Computed values

formula  space group  functional  DOS near E_F (about ±0.2 eV) [states/eV per atom]  isotropic shear modulus μ (Hill approximation) [GPa]  isotropic Young's modulus in the Voigt–Reuss–Hill (VRH) scheme [GPa]  elastic tensor component C11 [GPa]  elastic tensor component C12 [GPa]  elastic tensor component C44 [GPa]
lanthanum scandium nitride La3ScN  Pm-3m  PBEsol  1.065  34.64  87.44  106.0  38.93  35.39